Simulation summary

clean W(110), reaction SiMe2Cl2 → SiC2H6* + Cl* + Cl* (SiMe2Cl2 = dichlorodimethylsilane), 1.13 nm² cell, gas at 10 Pa by transition-state theory on r2SCAN+rVV10 (remark: this method missed its lab check on sticking probabilities; with estimated vibrations) → log10 of the net rate per site in s⁻¹, ignoring competing reactions (150 °C) 4.1, log10 of the net rate per site in s⁻¹, ignoring competing reactions (250 °C) 3.5, log10 of the net rate per site in s⁻¹, ignoring competing reactions (350 °C) 3.0, log10 of the net rate per site in s⁻¹, ignoring competing reactions (450 °C) 2.6
amorphous HfO$_2$ with 6.7 OH/nm², reaction O-[C6H11]* + HfCp(NMe2)3 → O-Hf(C5H5)(NMe2)2* + [C6H11]NMe2 (HfCp(NMe2)3 = (cyclopentadienyl)tris(dimethylamido)hafnium) at a full inhibitor layer of 3-hexyne (bound by hexyne + H* → C6H11*; 2.5 per nm²), less one molecule per cell,, 1.19 nm² cell, gas at 10 Pa by transition-state theory on ωB97M-V//r2SCAN+rVV10 (remark: not checked against measurements; an unconfirmed saddle; one patch of a glass that a learned potential made; with estimated vibrations) → log10 of the net rate per site in s⁻¹, ignoring competing reactions (150 °C) -7.7, log10 of the net rate per site in s⁻¹, ignoring competing reactions (250 °C) -7.0, log10 of the net rate per site in s⁻¹, ignoring competing reactions (350 °C) -6.5
beta-Si$_3$N$_4$ (0001) with 6.0 OH and 6.0 NH groups per nm², reaction O-H* + HfCpCl3 → O-Hf(C5H5)Cl2* + HCl (HfCpCl3 = trichloro(cyclopentadienyl)hafnium), 1.50 nm² cell, gas at 10 Pa by transition-state theory on optB88-vdW//r2SCAN+rVV10 (remark: r2SCAN+rVV10 missed its lab check on sticking probabilities; includes a surface proton's move; the slab has a lower form) → log10 of the net rate per site in s⁻¹, ignoring competing reactions (150 °C) 0.7, log10 of the net rate per site in s⁻¹, ignoring competing reactions (250 °C) 0.3, log10 of the net rate per site in s⁻¹, ignoring competing reactions (350 °C) -0.1, log10 of the net rate per site in s⁻¹, ignoring competing reactions (450 °C) -0.3
native copper oxide modeled as Cu$_2$O(100) with 5.6 bridging OH nm⁻², reaction Hf(NO3)4 → Hf(NO3)3* + NO3*, 1.43 nm² cell, gas at 10 Pa by transition-state theory on rev-vdW-DF2//r2SCAN+rVV10 (remark: this method missed its lab check on sticking probabilities; the product can fall back, so it assumes a further step that takes 1 s; with estimated vibrations) → log10 of the net rate per site in s⁻¹, ignoring competing reactions (150 °C) -2.7, log10 of the net rate per site in s⁻¹, ignoring competing reactions (250 °C) -4.1, log10 of the net rate per site in s⁻¹, ignoring competing reactions (350 °C) -6.0, log10 of the net rate per site in s⁻¹, ignoring competing reactions (450 °C) -7.3
methylated amorphous SiO2 (a model of SiOCH), with 2.8 Si-CH3 and 1.4 OH per nm², carrying the product of O-H* + Ru(tmm)(CO)3 → O-Ru(CO)3(tmm·H)*, reaction Ru(CO)3(tmm·H)* + H2 → RuH(CO)3* + tmm·H2, 1.45 nm² cell, gas at 10 Pa by transition-state theory on optB88-vdW//r2SCAN+rVV10 (remark: not checked against measurements; one patch of a glass that a learned potential made; the precursor's own reaction is doubtful; the slab may have a lower form) → log10 of the net rate per site in s⁻¹, ignoring competing reactions (150 °C) -10.8, log10 of the net rate per site in s⁻¹, ignoring competing reactions (250 °C) -8.2, log10 of the net rate per site in s⁻¹, ignoring competing reactions (350 °C) -6.4, log10 of the net rate per site in s⁻¹, ignoring competing reactions (450 °C) -5.1
bare Cu(111), reaction HfCp(NMe2)3 → Hf(C5H5)(NMe2)2* + NMe2* (HfCp(NMe2)3 = (cyclopentadienyl)tris(dimethylamido)hafnium) at a full inhibitor layer of 3-hexyne (bound by hexyne → C6H9* + ½ H2; 2.7 per nm²), less one molecule per cell,, 1.48 nm² cell, gas at 10 Pa by transition-state theory on rev-vdW-DF2//r2SCAN+rVV10 (remark: not checked against measurements; an unconfirmed saddle; the inhibitors move aside, over an unknown barrier; the product can fall back, so it assumes a further step that takes 1 s; with estimated vibrations) → log10 of the net rate per site in s⁻¹, ignoring competing reactions (150 °C) -30.0, log10 of the net rate per site in s⁻¹, ignoring competing reactions (250 °C) -27.6, log10 of the net rate per site in s⁻¹, ignoring competing reactions (350 °C) -25.9
2×1-reconstructed Si(100) with both atoms of each dimer terminated by one Cl apiece, reaction BuSH → SBu* + H* (by S-H scission, opening one of the surface's Si-Si bonds; BuSH = butanethiol), 1.18 nm² cell, gas at 10 Pa by transition-state theory on optB88-vdW//r2SCAN+rVV10 (remark: r2SCAN+rVV10 missed its lab check on sticking probabilities; the product can fall back, so it assumes a further step that takes 1 s; with estimated vibrations) → log10 of the net rate per site in s⁻¹, ignoring competing reactions (150 °C) -14.3, log10 of the net rate per site in s⁻¹, ignoring competing reactions (250 °C) -14.1, log10 of the net rate per site in s⁻¹, ignoring competing reactions (350 °C) -14.1, log10 of the net rate per site in s⁻¹, ignoring competing reactions (450 °C) -14.2
pristine TiN(100), reaction Mo(NtBu)2(NMe2)2 → Mo(NtBu)2(NMe2)* + NMe2* (Mo(NtBu)2(NMe2)2 = bis(tert-butylimido)bis(dimethylamido)molybdenum) at a full inhibitor layer of trimethoxy(propyl)silane (bound by Si(nPr)(OMe)3 → SiC5H13O2* + CH3O*; 1.7 per nm²), less one molecule per cell,, 1.78 nm² cell, gas at 10 Pa by transition-state theory on rev-vdW-DF2//r2SCAN+rVV10 (remark: not checked against measurements; from a constrained structure, not a true saddle; with estimated vibrations) → log10 of the net rate per site in s⁻¹, ignoring competing reactions (150 °C) -20.0, log10 of the net rate per site in s⁻¹, ignoring competing reactions (250 °C) -17.6, log10 of the net rate per site in s⁻¹, ignoring competing reactions (350 °C) -15.9
hydroxylated ZrO$_2$($\bar{1}$11) in the monoclinic phase, with 4.5 bridging OH/nm², reaction [C4H9S]* + Ru(tmm)(CO)3 → [C4H9S]Ru(tmm)(CO)2* + CO (Ru(tmm)(CO)3 = tricarbonyl(trimethylenemethane)ruthenium) at a full inhibitor layer of butanethiol (bound by BuSH + OH* → C4H9S* + H2O; 3.0 per nm²), less one molecule per cell,, 1.33 nm² cell, gas at 10 Pa by transition-state theory on optB88-vdW//r2SCAN+rVV10 (remark: not checked against measurements; an unconfirmed saddle; with estimated vibrations) → log10 of the net rate per site in s⁻¹, ignoring competing reactions (150 °C) -6.7, log10 of the net rate per site in s⁻¹, ignoring competing reactions (250 °C) -5.6, log10 of the net rate per site in s⁻¹, ignoring competing reactions (350 °C) -4.8
wurtzite CoO(0001) with 5.7 bridging OH per nm² (a model of native cobalt oxide), reaction AcOH → OAc* + H* (by O-H scission; AcOH = acetic acid), 1.40 nm² cell, gas at 10 Pa by transition-state theory on HSE06-D3(BJ)//r2SCAN+rVV10 (remark: r2SCAN+rVV10 missed its lab check on sticking probabilities; no saddle was found; the product can fall back, so it assumes a further step that takes 1 s) → log10 of the net rate per site in s⁻¹, ignoring competing reactions (150 °C) 4.5, log10 of the net rate per site in s⁻¹, ignoring competing reactions (250 °C) 3.0, log10 of the net rate per site in s⁻¹, ignoring competing reactions (350 °C) 0.4, log10 of the net rate per site in s⁻¹, ignoring competing reactions (450 °C) -1.4
amorphous Al$_2$O$_3$ with 7.2 OH/nm², reaction O-H* + HfCl4 → O-HfCl3* + HCl at a full inhibitor layer of bis(dimethylamino)dimethylsilane (bound by SiMe2(NMe2)2 + H* → SiC4H12N* + C2H7N; 1.8 per nm²), 1.11 nm² cell, gas at 10 Pa by transition-state theory on rev-vdW-DF2//r2SCAN+rVV10 (remark: not checked against measurements; a lower path may exist; from a constrained structure, not a true saddle; one patch of a glass that a learned potential made; the separated products may be too high; the slab has a lower form; the top may be a constrained point on the way into the layer; with estimated vibrations) → log10 of the net rate per site in s⁻¹, ignoring competing reactions (150 °C) 0.0, log10 of the net rate per site in s⁻¹, ignoring competing reactions (250 °C) -0.1, log10 of the net rate per site in s⁻¹, ignoring competing reactions (350 °C) -0.1
clean Mo(110), reaction [C2H5O]* + MoO2Cl2 → Cl* + [C2H5O]MoO2Cl* at a full inhibitor layer of ethanol (bound by EtOH → C2H5O* + ½ H2; 5.9 per nm²), 1.54 nm² cell, gas at 10 Pa by transition-state theory on rev-vdW-DF2//r2SCAN+rVV10 (remark: not checked against measurements; from a constrained structure, not a true saddle; other bonds change too; the adsorbed precursor is ionized, so this holds only at about one per cell; the separated products may be too high; the top may be a constrained point on the way into the layer; with estimated vibrations) → log10 of the net rate per site in s⁻¹, ignoring competing reactions (250 °C) 2.3, log10 of the net rate per site in s⁻¹, ignoring competing reactions (400 °C) 1.7, log10 of the net rate per site in s⁻¹, ignoring competing reactions (550 °C) 1.3
amorphous Si$_2$N$_2$O substrate exposing 1.7 NH$_2$, 3.4 OH and 3.4 NH sites per square nanometer, reaction N-H* + Si3H8 → N-SiH2(SiH3)* + SiH4, 1.18 nm² cell, gas at 10 Pa by transition-state theory on optB88-vdW//r2SCAN+rVV10 (remark: r2SCAN+rVV10 missed its lab check on sticking probabilities; its edge-sharing tetrahedra may be unusually reactive; one patch of a glass that a learned potential made; the slab has a lower form; with estimated vibrations) → log10 of the net rate per site in s⁻¹, ignoring competing reactions (150 °C) -13.2, log10 of the net rate per site in s⁻¹, ignoring competing reactions (250 °C) -10.9, log10 of the net rate per site in s⁻¹, ignoring competing reactions (350 °C) -9.3, log10 of the net rate per site in s⁻¹, ignoring competing reactions (450 °C) -8.2
clean Ru(0001), reaction Hf(NMe2)4 → Hf(NMe2)3* + NMe2* (Hf(NMe2)4 = tetrakis(dimethylamido)hafnium) at a full inhibitor layer of hexanethiol (bound by HexSH → C6H13S* + ½ H2; 5.7 per nm²), 1.57 nm² cell, gas at 10 Pa by transition-state theory on optB88-vdW//r2SCAN+rVV10 (remark: not checked against measurements; from a constrained structure, not a true saddle; the final products' energy is unknown; the inhibitors move aside, over an unknown barrier; with estimated vibrations) → log10 of the net rate per site in s⁻¹, ignoring competing reactions (150 °C) -105.0, log10 of the net rate per site in s⁻¹, ignoring competing reactions (250 °C) -86.3, log10 of the net rate per site in s⁻¹, ignoring competing reactions (350 °C) -73.5